DFT results

[r²SCAN] CaLaGa (P63/mmc): density = 4.78 g/cm³, energy above competing phases = -48 meV/atom, cohesive energy = 3.47 eV/atom, states at Fermi level = 0.11 per eV per atom
[r2SCAN+U] SrCa₃Ni₄S₈O₃₂ (No. 5): density = 3.42 g/cm³, energy above competing phases = 16 meV/atom